First-principles data

Formula	System	Theory	Remark	Result
a-InGaO (In:Ga = 1:2)	In atom (bonded to 6 O; 3.19 Å from the defect) at an O vacancy holding two H (charge +2; as one H on metal and a hydroxyl; the missing O was bonded to 1 In and 2 Ga; nearest metals Ga at 1.9 Å, In at 2.2 Å, Ga at 2.5 Å, Ga at 2.8 Å and Ga at 3.6 Å)	HSE06 on r²SCAN geometries	such values missed their lab check, which had only other elements; a learned potential made the glass	¹¹⁵In NQCC (C_Q) -268 MHz
gaseous Zn(SH)	name: (sulfanyl)zinc	binary-encounter-Bethe (BEB) theory on G0W0 levels//ωB97X-D3(BJ)	not checked against measurements	electron energy at the peak of the ionisation cross section 64 eV